Computed values

Q: What does r²SCAN+rVV10 give for a polar o-phase (Pca21) HfO$_2$ (110) film with 8 layers of metal ions and vacuum on both sides (polar axis c, 1×2 cell, bare) (remark: not checked against measurements)?
A: The average net cation charge from Bader analysis in cation layer 1 from the surface, mean of both surfaces is 2.57 e, the average net cation charge from Bader analysis in cation layer 2 from the surface, mean of both surfaces is 2.65 e, the average net cation charge from Bader analysis in cation layer 3 from the surface, mean of both surfaces is 2.66 e and the average net cation charge from Bader analysis in cation layer 4 from the surface, mean of both surfaces is 2.66 e.

Q: What does r²SCAN+rVV10 give for a vacuum-separated Hf$_{0.5}$Zr$_{0.5}$O$_2$ (110) slab containing 6 cation planes and constructed from the tetragonal structure (space group P42/nmc) (indexed on a 3.6 × 3.6 × 5.2 Å cell, Hf and Zr in alternate planes, at -1.5% biaxial strain, bare) (remark: not checked against measurements; it may have no barrier to the lower form; only metastable)?
A: The average net cation charge from Bader analysis in cation layer 1 from the surface, mean of both surfaces is 2.60 e, the average net cation charge from Bader analysis in cation layer 2 from the surface, mean of both surfaces is 2.67 e and the average net cation charge from Bader analysis in cation layer 3 from the surface, mean of both surfaces is 2.67 e.

Task: estimate the r²SCAN+rVV10 result for a free-standing (111) film of 5 cation layers cut from polar orthorhombic (Pca21) ZrO2 (polar axis c, with 1 × (O added as a peroxide) on each face per 46 Å² cell) (remark: not checked against measurements; it may have no barrier to the lower form; only metastable).
Answer: average net cation charge from Bader analysis in cation layer 1, counted from the face with positive bound charge 2.66 e, average net cation charge from Bader analysis in cation layer 2, counted from the face with positive bound charge 2.68 e, average net cation charge from Bader analysis in cation layer 3, counted from the face with positive bound charge 2.68 e, average net cation charge from Bader analysis in cation layer 4, counted from the face with positive bound charge 2.68 e and average net cation charge from Bader analysis in cation layer 5, counted from the face with positive bound charge 2.66 e